First-principles data

| crystal | space group | theory | average volume per atom [Å³ per atom] |
|---|---|---|---|
| BaPd₂In₂ intermetallic | C2/m | r2SCAN | 25.2 |
| Zr4InAlN2 | P-6m2 | r2SCAN | 16.9 |